DFT results

| Crystal | Symmetry | Functional | Remark | Highest zone-center phonon frequency [cm-1] |
|---|---|---|---|---|
| NASICON Na₄Zr₂Si₃O₁₂ | - | r²SCAN | without LO-TO splitting | 1079 |
| LuCuTe2 | P2/m | r2SCAN+rVV10 | without LO-TO splitting | 176 |
| Cu₄SiS₄ | Pa3̄, no. 205 | r²SCAN | without LO-TO splitting | 506 |
| HgZn(SeCN)₄ | I4̄, no. 82 | r²SCAN | without LO-TO splitting | 2212 |